First-principles data

InBi2Sb3Te9 [P3m1], Ge substituting for Bi (Ge_Bi) (site 1 of 2), substituted fraction x = 1/6
functional: r2SCAN+rVV10
computed gap between filled and empty levels: 0.000 eV

Hf2Zn3Ga [Fmmm], Al substituting for Zn (site 2 of 2), 1 in 18
functional: LDA
density of states within about 0.4 eV of the Fermi level: 0.424 states/eV per atom